Simulation summary

perovskite BaTiO3 with 1 Ti replaced by Ce in a supercell of 8 formula units, relaxed to zero stress, R3m symmetry, referred to the pseudocubic cell with a ≤ b ≤ c; LDA (remark: the same calculation in r2SCAN+rVV10 missed its lab check; the cell is polar, so this may be a frozen ferroelectric's response); polar soft-mode frequency ω_SM along a: 156 cm^-1; wavenumber of the soft transverse optical phonon polarised along b: 156 cm^-1; ω_soft (E ∥ c): 156 cm^-1; soft-mode fraction of the ionic dielectric constant along a: 0.27; proportion of the ionic dielectric response along b arising from the soft phonon: 0.27; proportion of the ionic dielectric response along c arising from the soft phonon: 0.27
adsorbate-free Ta(110) surface, ordered monolayer of the carboxylic acid C7H6O2 (R-COOH → RCOO* + ½ H2, R = phenyl), molecular coverage 3.72 nm⁻², 2 per periodic cell; rev-vdW-DF2 (remark: not checked against measurements); Φ_bare: 5.00 eV
MgF2(110), ligand transfer F* + SiCl4 → Cl* + SiFCl3, which hands Cl to a top Mg atom (originally bonded to 5 F), 1.58 nm² cell; rev-vdW-DF2//r2SCAN+rVV10 (remark: not checked against measurements); energy of the deepest minimum found relative to the separated reactants: -0.82 eV
hexagonal CdS, Ir replacing Cd; DD-RSH-CAM; d_min(Ir–S), q = +3: 2.20 Å; off-centre displacement of the Ir atom at charge +3: 0.02 Å; d_min(Ir–S), q = +2: 2.24 Å; off-centre displacement of the Ir atom at charge +2: 0.10 Å; d_min(Ir–S), q = 0: 2.40 Å; off-centre displacement of the Ir atom at charge 0: 0.02 Å
HfZrO4 in Pc, Al on Hf's site next to W on Hf's site, polar orthorhombic phase, Hf and Zr in alternate (001) planes, charge -1, spin 1, about C1 symmetry, nucleus: O with 1 W at 2.09 Å, 2 Zr at 2.14 to 2.29 Å and 1 Hf at 2.25 Å, 2.09 Å from the atom with the most spin; HSE06; a_iso(¹⁷O): 1.36 MHz; anisotropic ¹⁷O hyperfine coupling constant b (A∥ = a + 2b): 2.01 MHz; N↑ − N↓ in the atom's Voronoi cell: 0.065 electrons; p-orbital spin population in the atom's PAW sphere: 0.014 electrons
Ru in P6_3/mmc, freestanding 1.17-nm-thick (10-10)-oriented thin film, 10 atomic layers thick, both surfaces Ru-terminated and cut 0.78 Å above the subsurface layer, ordered F overlayer of 8.7 atoms nm⁻² on top, T = 300 K, current in the [0001] direction; RPBE on rescaled r2SCAN geometries (remark: not checked against measurements; functionals differ widely on its moments); ballistic conductance per unit width at E − E_F = -0.2 eV: 13.7 G₀/nm; ballistic conductance per unit width at E − E_F = -0.1 eV: 13.7 G₀/nm; ballistic conductance per unit width at E − E_F = +0.1 eV: 13.6 G₀/nm; ballistic conductance per unit width at E − E_F = +0.2 eV: 16.2 G₀/nm
chlorine adatom on AlCl-precovered iridium (111) (4.8 × 10¹⁴ AlCl per cm²), surface cell area 1.03 nm²; RPBE//rev-vdW-DF2 (remark: the same calculation in rev-vdW-DF2 missed its lab check on clean surfaces); adsorption energy ΔE_ads (exothermic negative): -2.36 eV; E_ads − E_ads(clean surface), positive if weaker: 0.21 eV
indium gallium oxide (amorphous, 2 In per 1 Ga), Ga atom (bonded to 4 O; 3.99 Å from the defect) at an O vacancy with one H 4.1 Å away (charge -1; as H on metal; the missing O was bonded to 1 In and 2 Ga; the metals nearest to the vacant site are In at 1.6 Å, In at 1.6 Å, In at 2.9 Å, In at 3.2 Å and Ga at 3.5 Å); LAK on r2SCAN geometries (remark: such values missed their lab check; a learned potential made the glass; metals trap two of the electrons, and in HSE06 such forms are almost never as stable as charge +1); quadrupole interaction constant C_Q of the ⁷¹Ga nucleus: -21.2 MHz
reaction MoH2Cp2* → MoHCp2* + H* on Si-terminated tetragonal MoSi2(112) precovered with 3.6 N(CH3)2 per nm², surface cell area 1.65 nm²; rev-vdW-DF2 (remark: this method missed its lab check on clean surfaces' barriers; it binds differently on the clean surface); ΔΔE_TS (covered − clean, each vs. gas phase): 1.22 eV
reactant complex (RC) of the protolysis MoCl4F(g) + HF(g) → MoCl3F2(g) + HCl(g), spin-1/2 state; ωB97X-D3(BJ); entropy minus the summed entropies of the isolated reactants, all at 1 bar and 298 K: -118.7 J/(mol K); overall charge on the first reactant's atoms by Hirshfeld (stockholder) partitioning: -0.10 e; fragment spin population of reactant 1: 0.99
Cu in Fm-3m, Ni_Cu–S_Cu defect pair, 4.40 Å pair in a 108-site cell, parent sites 4.37 Å apart, 2 host atoms common to both first shells; r2SCAN; Ni magnetic moment: 0.00 μB; S magnetic moment: 0.00 μB
InAs, Li in an interstitial position, net charge +1 e; r2SCAN + T-matrix (remark: not checked against measurements; the defect's scattering is probably a little low; a charged defect's resonance can depend on the cell's size; the host's gap nearly or wholly closes in this functional); lowest resonance frequency of phonon scattering from scattering phase shifts, sharp and broad resonances alike: 2.3 THz
hydroxylated m-HfO2(-111) with 2.3 terminal and 2.3 bridging OH groups per nm², band of the torsion of OH bonded to Hf (mixed with the Hf-O stretch of OH bonded to Hf; one mode per cell) at the reacting site before the step O-H* + AlMe3 → O-AlMe2* + CH4, cell area 1.3 nm²; PBEsol (remark: such values missed their lab check in r2SCAN+rVV10); harmonic vibrational frequency: 537 cm^-1
bimolecular gas-phase exchange ReF6 + Zn(C2H5)2 → Re(C2H5)F5 + Zn(C2H5)F; ωB97X-D3(BJ); new Re–C bond length in the first product: 2.08 Å; Mayer's bond order for the new rhenium-carbon bond in the first-listed product: 1.04; Hirshfeld partial charge on the Re atom of the first product: 0.83 e; Zn-F bond length in the second product (bond formed by the reaction): 1.76 Å; second-product Mayer bond order for the newly created Zn–F bond: 0.79; Hirshfeld charge on Zn in the second product: 0.56 e
AlN, pair made of Y replacing Al and C replacing N, charge +3, C1 symmetry, local vibrational mode: the only one, mainly a stretch of N-C; PBEsol at r2SCAN's lattice (remark: the structure may be metastable in r2SCAN); harmonic frequency: 1108 cm^-1
SiH2Cl2(ads) → SiH2Cl(ads) + Cl(ads) on Si-terminated NbSi2(10-12), CH3O-precovered at 7.8 nm⁻², surface cell area 1.53 nm²; rev-vdW-DF2 (remark: this method missed its lab check on clean surfaces' barriers; the surface itself rearranges; the layer rearranges into a higher form than its reference, and a lower one may exist; only an estimate, as no saddle converged; it binds differently on the clean surface; further bonds break past the saddle); ΔΔE_TS (covered − clean, each vs. gas phase): 1.95 eV
substitutional Zn on Ni sites at the Σ3 (111)[1-10] STGB in CsCl-structured NiAl, with 7.04 solute atoms per square nanometre; LAK + Landauer transport (remark: the same calculation in r2SCAN missed its lab check on pure metals' clean boundaries; may not be converged); ΔRA relative to the clean boundary: 0.269 fΩ m²; AR: 0.986 fΩ m²; average electron reflection coefficient: 51.5 %; area-normalized Landauer conductance: 0.5218 ×10¹⁵ S/m²
zinc-blende ZnSe in F-43m, interstitial Se, net spin 1 μB at charge +1 and 0 μB at charge 0; DD-r2SCAN (remark: such values missed their lab check); vertical transition energy for radiative electron capture, initial charge state +1: 1.86 eV; vertical photoionization energy for electron emission from charge state 0: 2.58 eV; photon energy of vertical emission on hole capture at charge 0, if radiative: 0.23 eV; vertical valence-band-to-defect transition energy, initial charge +1: 0.95 eV
Ca located at the Σ7 (321)[-111] symmetrical tilt grain boundary in body-centred cubic Mo, area per solute atom of 0.93 nm²; r2SCAN (remark: only its sign was checked against measurements); Rice-Wang change in work of separation per solute atom, solute left in its as-cleaved position (negative if embrittling): -1.54 eV; change in work of separation per unit area (solute left in its as-cleaved position): -0.27 J/m2
near-interface V_N in a pseudomorphic Al0.5Ga0.5N/GaN(0001) heterostructure, 4.1 Å into the Al0.5Ga0.5N from interface 2, the N face, (000-1), of GaN against Al0.5Ga0.5N, at a site bonded to 2 Al + 2 Ga, Fermi level at the VBM of GaN, against N2 molecules; r2SCAN (remark: one site in one model; not checked against measurements); formation energy, charge state +3: 3.16 eV; formation energy, charge state +2: 2.96 eV; formation energy, charge state +1: 2.76 eV; formation energy, charge state 0: 5.21 eV; formation energy, charge state -1: 8.05 eV
amorphous 1:4:1 indium-gallium-zinc oxide, O atom (bonded to 1 In, 1 Ga and 1 Zn; 3.87 Å from the defect) at interstitial H (charge -1; as a hydroxyl; nearest metals Ga at 2.4 Å, Ga at 2.7 Å, In at 2.8 Å, In at 3.0 Å and Ga at 3.1 Å); HSE06 on r2SCAN geometries (remark: such values missed their lab check; a learned potential made the glass; metals trap two of the electrons, and in HSE06 such forms are almost never as stable as charge +1); ¹⁷O C_Q: 5.45 MHz
(10-14) NiCl2 surface, ligand transfer Cl* + Zn(CH3)2 → CH3* + ZnCl(CH3), which hands CH3 to a top Ni atom (originally bonded to 5 Cl), 1.44 nm² surface cell; HSE06-D3(BJ)//r2SCAN+rVV10 (remark: not checked against measurements; its electronic state is in doubt; the product has a lower form); reaction energy ΔE = E(separated products) − E(separated reactants): 1.41 eV
the aqueous cleavage of the Si-O bond of Si(OH)-O at a bridgehead of the cage Si(OSiH2O)3SiH (a cluster model of SiO2) by water (helped by H3PO4), 3 further explicit waters, etchant at 1 mol/L, associative path; B3LYP-D4/C-PCM (remark: this method missed its lab check); increase in Gibbs energy at 25 °C across the pair of points setting the barrier in ωB97M-V: 83.1 kJ/mol
ZnO, Ni replacing Zn, charge 0, spin 1, about Cs symmetry, nucleus: O with 4 Zn at 1.97 to 1.98 Å, 3.18 Å from the atom with the most spin; HSE06; eQV_zz/h at the ¹⁷O nucleus: -0.11 MHz; N↑ − N↓ in the atom's Voronoi cell: 0.002 electrons; p-orbital spin population in the atom's PAW sphere: 0.001 electrons